Relaxed structures from a DFT study of these cases:
- Pd in place of one Ni atom in the top plane of the ferromagnetic Ni(111) surface
- Pd in place of one Ni atom 2.0 Å below the ferromagnetic Ni(111) surface
- Pd in place of one Ni atom 4.0 Å below the ferromagnetic Ni(111) surface

They can include metastable forms, forms that only their symmetry keeps from distorting, and reference structures, such as a clean host or a free molecule. Many lattices were held, and may come from another functional. Learned potentials proposed many of the starting structures, and made any amorphous part.

A slab (53 Ni and 1 Pd atoms, net moment 32 μB), relaxed in rev-vdW-DF2 with the first 18 atoms held:
54
Lattice="7.4071 0 0 -3.7035 6.4147 0 0 0 23.6" pbc="T T F"
Ni 0 1.425 5.5
Ni 2.469 1.425 5.5
Ni 4.938 1.425 5.5
Ni -1.234 3.564 5.5
Ni 1.234 3.564 5.5
Ni 3.703 3.564 5.5
Ni -2.469 5.702 5.5
Ni 0 5.702 5.5
Ni 2.469 5.702 5.5
Ni 1.234 0.713 7.516
Ni 3.704 0.713 7.516
Ni 6.172 0.713 7.516
Ni 0 2.851 7.516
Ni 2.469 2.851 7.516
Ni 4.938 2.851 7.516
Ni -1.234 4.989 7.516
Ni 1.234 4.989 7.516
Ni 3.704 4.989 7.516
Ni 0 0 9.531
Ni 2.469 0 9.529
Ni 4.938 0.001 9.531
Ni -1.235 2.138 9.532
Ni 1.234 2.138 9.531
Ni 3.704 2.138 9.53
Ni -2.469 4.276 9.531
Ni 0 4.276 9.53
Ni 2.469 4.276 9.534
Ni -0.001 1.426 11.55
Ni 2.469 1.425 11.545
Ni 4.938 1.426 11.55
Ni -1.235 3.563 11.55
Ni 1.232 3.563 11.547
Ni 3.706 3.562 11.547
Ni -2.468 5.703 11.545
Ni -0.001 5.703 11.545
Ni 2.469 5.705 11.548
Ni 1.234 0.714 13.563
Ni 3.703 0.714 13.563
Ni 6.172 0.711 13.569
Ni 0.001 2.853 13.569
Ni 2.469 2.852 13.554
Ni 4.936 2.853 13.569
Ni -1.235 4.99 13.563
Ni 1.234 4.99 13.554
Ni 3.703 4.989 13.554
Ni 2.468 4.277 15.549
Ni 2.469 0.001 15.559
Ni 1.275 2.139 15.56
Ni 3.662 2.139 15.56
Ni -2.49 4.313 15.56
Ni 0.019 4.313 15.56
Ni -3.683 6.38 15.56
Ni 1.213 6.38 15.56
Pd -1.235 2.139 15.761

A slab (53 Ni and 1 Pd atoms, net moment 32 μB), relaxed in rev-vdW-DF2 with the first 18 atoms held:
54
Lattice="7.4071 0 0 -3.7035 6.4147 0 0 0 23.6" pbc="T T F"
Ni 0 1.425 5.5
Ni 2.469 1.425 5.5
Ni 4.938 1.425 5.5
Ni -1.234 3.564 5.5
Ni 1.234 3.564 5.5
Ni 3.703 3.564 5.5
Ni -2.469 5.702 5.5
Ni 0 5.702 5.5
Ni 2.469 5.702 5.5
Ni 1.234 0.713 7.516
Ni 3.704 0.713 7.516
Ni 6.172 0.713 7.516
Ni 0 2.851 7.516
Ni 2.469 2.851 7.516
Ni 4.938 2.851 7.516
Ni -1.234 4.989 7.516
Ni 1.234 4.989 7.516
Ni 3.704 4.989 7.516
Ni 2.469 0 9.539
Ni 4.935 -0.001 9.533
Ni -1.235 2.141 9.533
Ni 1.237 2.14 9.53
Ni 3.7 2.14 9.53
Ni -2.469 4.277 9.539
Ni -0.001 4.277 9.539
Ni 2.468 4.274 9.53
Ni -3.702 6.414 9.533
Ni 0.018 1.438 11.534
Ni 4.917 1.438 11.534
Ni 2.468 5.681 11.534
Ni 2.468 1.428 11.561
Ni -1.236 3.566 11.57
Ni 1.234 3.565 11.561
Ni 3.701 3.565 11.561
Ni -2.47 5.703 11.57
Ni -0.002 5.703 11.57
Ni 1.268 0.714 13.603
Ni 3.665 0.714 13.603
Pd 6.17 0.715 13.621
Ni 0.015 2.885 13.603
Ni 2.467 2.853 13.594
Ni 4.919 2.885 13.603
Ni -1.236 4.991 13.604
Ni 1.213 4.961 13.603
Ni 3.721 4.961 13.603
Ni 2.467 0.001 15.618
Ni 1.231 2.14 15.603
Ni 3.703 2.14 15.602
Ni -2.47 4.279 15.618
Ni -0.003 4.279 15.618
Ni 2.467 4.28 15.602
Ni -1.237 2.177 15.674
Ni -3.673 6.398 15.674
Ni 1.2 6.399 15.674

A slab (53 Ni and 1 Pd atoms, net moment 32 μB), relaxed in rev-vdW-DF2 with the first 18 atoms held:
54
Lattice="7.4071 0 0 -3.7035 6.4147 0 0 0 23.6" pbc="T T F"
Ni 0 1.425 5.5
Ni 2.469 1.425 5.5
Ni 4.938 1.425 5.5
Ni -1.234 3.564 5.5
Ni 1.234 3.564 5.5
Ni 3.703 3.564 5.5
Ni -2.469 5.702 5.5
Ni 0 5.702 5.5
Ni 2.469 5.702 5.5
Ni 1.234 0.713 7.516
Ni 3.704 0.713 7.516
Ni 6.172 0.713 7.516
Ni 0 2.851 7.516
Ni 2.469 2.851 7.516
Ni 4.938 2.851 7.516
Ni -1.234 4.989 7.516
Ni 1.234 4.989 7.516
Ni 3.704 4.989 7.516
Ni 0 0 9.545
Ni 2.468 0 9.545
Ni 1.234 2.139 9.538
Ni -1.214 2.151 9.509
Ni 3.682 2.151 9.509
Ni -2.469 4.277 9.545
Ni 0 4.276 9.538
Ni 2.468 4.276 9.538
Ni 1.234 6.391 9.509
Ni 0.036 1.425 11.58
Ni 2.431 1.425 11.58
Pd 4.937 1.426 11.584
Ni -1.218 3.596 11.58
Ni 1.233 3.564 11.574
Ni 3.685 3.596 11.58
Ni -2.47 5.702 11.583
Ni -0.02 5.671 11.58
Ni 2.487 5.671 11.58
Ni 1.234 0.71 13.62
Ni -0.001 2.851 13.607
Ni 2.468 2.851 13.606
Ni -1.238 4.991 13.62
Ni 1.233 4.989 13.607
Ni 3.705 4.991 13.62
Ni 3.68 0.7 13.66
Ni 6.194 0.7 13.66
Ni 4.937 2.877 13.66
Ni -1.231 2.141 15.628
Ni 1.234 2.14 15.609
Ni 3.698 2.141 15.628
Ni -2.47 4.283 15.634
Ni 0 4.276 15.609
Ni 2.467 4.276 15.609
Ni -3.7 6.412 15.634
Ni -1.24 6.412 15.634
Ni 1.233 6.41 15.628
